DFT results

At the PET-MAD-S 1.6 (machine-learned potential) level, lithium incorporated on the palladium sublattice (Li<sub>Pd</sub>) (site 3 of 4) in GePd<sub>9</sub>Ti<sub>2</sub> [P4/mmm] (1 of 36 replaced) shows a substitutional energy of 0.64 eV.
According to PBEsol, cadmium incorporated on the zinc sublattice (Cd<sub>Zn</sub>) (site 1 of 4) in MgO<sub>8</sub>Zn<sub>7</sub> [C2/m] (1 of 21 replaced) has a substitutional energy of 1.07 eV.